DFT results

At the PBEsol level, Ba3Bi2 [R-3c] shows a ΔE_f of -0.87 eV atom⁻¹.
At the r²SCAN level, Ta3W2Mo3 [Imm2] (-0.5% biaxial strain in the (010) plane) shows a volume per atom of 16.5 Å³/atom.